First-principles data

Calculations on a Zn atom (bonded to 3 O; 2.81 Å from the defect) at an O vacancy holding two H (charge 0; as two H on metals; the missing O was bonded to 1 Ga and 3 Zn; nearest metals Zn at 1.6 Å, Ga at 2.0 Å, Zn at 2.2 Å, Zn at 2.3 Å and Ga at 3.3 Å) in Ga-Zn-O in the amorphous phase (Ga:Zn at. ratio 1:5) with r2SCAN (remark: such values missed their lab check; a learned potential made the glass) yield a ⁶⁷Zn quadrupole coupling C_Q (eQV_zz/h) of 58.7 MHz and a quadrupole asymmetry parameter η of 0.11.
Calculations on As on Ga's site next to interstitial H in zinc-blende GaAs [F-43m] (net spin 1 μB at charge 0 and 0 μB at charge -1) with DD-r²SCAN (remark: one charge is never the lowest (negative U); such values missed their lab check) yield a relaxation energy in charge state 0, from the equilibrium geometry of charge state -1 of 0.10 eV, a Huang–Rhys factor for lattice relaxation after the charge-state change -1 → 0, evaluated in charge state 0 of 4.8, an effective phonon energy ħΩ in charge state 0, along the 0/-1 configuration coordinate of 20 meV, a relaxation energy in charge state -1, from the equilibrium geometry of charge state 0 of 0.11 eV, a Huang–Rhys factor for lattice relaxation after the charge-state change 0 → -1, evaluated in charge state -1 of 4.8 and an effective phonon energy ħΩ in charge state -1, along the 0/-1 configuration coordinate of 21 meV.